Simulation summary

Q: What does HSE06 ΔSCF on r²SCAN geometries give for substitutional O on the N site adjacent to a B-site vacancy in BN (F-43m, no. 216) (charge -2, atom: O with 3 B at 1.52 Å, part of the defect) (remark: such values missed their lab check)?
A: The O 1s core-level binding energy shift relative to substitutional O on the N site in charge state +1 is -2.91 eV.

Q: What does r2SCAN give for a Zn atom (with a share of the trapped electrons; neighbours O at 1.98, 2.12 and 2.18 Å; nearest metal Zn at 2.47 Å; 3.6 Å from the defect) at interstitial H (charge -1; as a hydroxyl; nearest metals Ga at 2.5 Å, Ga at 2.6 Å, Ga at 2.6 Å, In at 2.7 Å and Ga at 3.4 Å) in amorphous InGaZnO_x (In/Ga/Zn molar ratio 1/2/1) (remark: a learned potential made the glass; metals trap two of the electrons, and in HSE06 such forms are almost never as stable as charge +1; includes a lasting rearrangement of the glass)?
A: The gain ΔN_s in sphere-integrated s-state occupation, referenced to the same atom in the defect-free system is 0.12.

Q: What does r2SCAN give for a Zn atom (bonded to 4 O; 2.70 Å from the defect) (the higher in shift of 2 such) at interstitial H (charge +1; as a hydroxyl; nearest metals Zn at 2.7 Å, Zn at 2.7 Å, Zn at 2.7 Å, Zn at 3.5 Å and In at 3.8 Å) in amorphous InGaZnO4 of low density (5.24 g/cm³) (remark: not checked against measurements; a learned potential made the glass; without the cell's charged background, about 0.2 eV higher per unit of positive charge; with the core hole its sign may differ)?
A: The initial-state contribution to the Zn 1s binding energy shift from the average over Zn atoms in the defect-free film is 0.61 eV and the initial-state zinc 1s core-electron binding energy minus that of the same atom without the defect is 0.35 eV.

Q: What does PBE0-D3(BJ)//ωB97X-D3(BJ) give for gaseous FeCpMe(CO)⁺ (quartet, cation of: carbonyl(cyclopentadienyl)(methyl)iron) (remark: a ground state's spin is unsure)?
A: The electronic spin-state splitting E_doublet − E_quartet is 0.34 eV.

Q: What does r²SCAN+rVV10 on rescaled r²SCAN geometries give for C at a vacancy trap site in W (Im-3m, no. 229) (C coordinated by 5 W) (remark: not checked against measurements)?
A: The ZPE-uncorrected E_bind(C_i–vacancy) with attraction taken as positive is 2.18 eV and the E_b(C–vacancy) for interstitial C (positive = bound, incl. r²SCAN ZPE) is 2.20 eV.

Task: estimate the HSE06 on r²SCAN+rVV10 geometries result for a free-standing (100) film of 6 cation layers cut from polar orthorhombic (Pca21) HfO2 (polar axis c, with 2 NH3 taken up on each face per 25 Å² cell) (remark: not checked against measurements).
Answer: bulk energy of the parent phase with respect to monoclinic P21/c bulk 72.4 meV per cation

Task: estimate the PBEsol + Landauer transport result for S occupying Al sites at a symmetric tilt boundary in CsCl-type NiAl (Σ = 5, boundary plane (310), tilt axis [001]) (solute concentration per unit boundary area: 3.86 nm⁻²) (remark: the same calculation in r2SCAN missed its lab check on pure metals' clean boundaries; the solute changed the boundary's structure; may not be converged).
Answer: ΔRA relative to the clean boundary 0.908 fΩ m², ASR (area-specific resistance) 1.46 fΩ m², electron reflection coefficient R (mean) 59.6 % and areal Landauer conductance 0.4067 ×10¹⁵ S/m²

Task: estimate the rev-vdW-DF2//r²SCAN+rVV10 result for the reaction O-H* + AlEt3 → O-AlEt2* + C2H6 (AlEt3 = triethylaluminium) on a-SiO2 with a surface OH coverage of 4.1 per nm² (1.45 nm² surface unit cell) (remark: not checked against measurements; one patch of a glass that a learned potential made; the slab has a lower form).
Answer: reaction energy from the separated reactants to the adsorbed products -2.79 eV, E(separated products) − E(separated reactants) -2.56 eV and desorption energy E_des of the gas-phase product 0.23 eV

Task: estimate the r²SCAN+rVV10 result for polar orthorhombic (Pca21) Hf0.5Zr0.5O2 with Sc on 6.25% of the cation sites and compensating vacancies on 1.56% of the O sites (ε = -3% (biaxial), (111) film, Hf15Zr15Sc2O63 SQS supercell, uniform P reversal along the tetragonal-mediated path) (remark: this method missed its lab check; probably an upper bound; real films switch at far lower fields).
Answer: homogeneous-switching coercive field from the path's steepest slope, forward 7.3 MV/cm and E_c,int from the path's maximum slope, backward direction 7.9 MV/cm

Task: estimate the TASK result for H_i near the a-HfO2/a-InGaZnO4 interface (depth of 5.8 Å in amorphous InGaZnO4 from interface 2, 1 O neighbor(s) in charge state +1, 1 O neighbor(s) in charge state -1) (remark: one site in one model; shallow levels aren't counted).
Answer: equilibrium charge state over the entire bandgap of amorphous InGaZnO4 1 e

Task: estimate the PBEsol result for Ru (P63/mmc, no. 194) ((10-10) equi-biaxial tensile straining with free Poisson relaxation perpendicular to the plane) (remark: past the first instability in r2SCAN).
Answer: mean in-plane Cauchy stress at a biaxial strain of 6% 32.5 GPa, mean in-plane Cauchy stress at a biaxial strain of 8% 38.8 GPa, mean in-plane Cauchy stress at a biaxial strain of 10% 43.2 GPa, mean in-plane Cauchy stress at a biaxial strain of 12% 45.9 GPa, mean in-plane Cauchy stress at a biaxial strain of 13.1% 46.3 GPa and mean in-plane Cauchy stress at a biaxial strain of 14% 46.2 GPa

Q: What does HSE06 on r²SCAN geometries give for an O atom (neighbours Ga at 1.84 Å (which has 4 O), Ga at 1.89 Å (3 O), Ga at 1.91 Å (5 O); 3.19 Å from the defect) at an O vacancy (charge +1; the missing O was bonded to 1 Ga and 2 Zn; nearest metals Ga at 1.9 Å, Zn at 2.3 Å, Zn at 2.5 Å, Ga at 3.3 Å and Ga at 3.5 Å) in amorphous Ga-Zn oxide (Ga:Zn = 5:1) (remark: a learned potential made the glass; this form is never the stable one in HSE06)?
A: The s-projected atomic spin population (PAW sphere) is 0.007 electrons and the p spin population ρ_p inside the atom's PAW sphere is 0.041 electrons.

Q: What does r²SCAN+rVV10 give for an O atom (in CO2; bonded to C) of reacted CO2 (turned into C2H3O2 (with CH3 from the slab, on Si)) on Si(111), with one CH3 on each top Si atom (coverage 0.87 per nm²) (remark: other products may be lower)?
A: The interatomic distance between bonded O and C atoms is 1.21 Å and the Δz above the uppermost heavy atom of the adsorbate-free surface is 0.8 Å.

Task: estimate the r²SCAN+rVV10 result for atomic O adsorbed on chlorinated rutile TiO2(110), with 2.6 terminal Cl and 2.6 bridging Cl per nm² (coverage of 0.87 × 10¹⁴ cm⁻²) (remark: not checked against measurements; depends on the slab's thickness; a bond of the surface opens).
Answer: adsorption energy E_ads (negative = exothermic) -3.02 eV and adsorption energy referenced to half a gas-phase O2 molecule -0.19 eV

Q: What does r2SCAN give for Ge2NiSr (Cmcm, no. 63) (r2SCAN cell and atomic positions, with b > a > c)?
A: The ballistic-limit conductance per cross-sectional area, current crossing the (111) plane is 0.603 ×10¹⁵ S/m².

Q: What does ωB97M-V//ωB97X-D3(BJ) give for gaseous NiPr2 (name: diisopropylaminyl radical)?
A: The N 2p AO contribution to the excess-electron MO (optimized anion) is 77 %, the H 1s AO contribution to the excess-electron MO (optimized anion) is 9 %, the C 2p AO contribution to the excess-electron MO (optimized anion) is 8 % and the RMS radius of the excess-electron orbital in the relaxed anion is 1.6 Å.